First-principles data

Li2 S4 Si1 Zn1 [Pc, No. 7], gap: HSE06, wavelength: 1030, thickness: 500 by r²SCAN+rVV10 with independent particles and HSE06's gap, at 1030 nm -> refractive index n at 1030 nm (below the direct band gap) 2.13, birefringence Δn at 1030 nm for a photon energy below the direct gap 0.019